Calculated properties

At the optB88-vdW level, NiCr2TiO6 (R3) shows a calculated band gap of 0.74 eV. At the r²SCAN level, intermetallic MgPd₄Ag₄ (I4/mmm) shows a calculated band gap of 0.00 eV.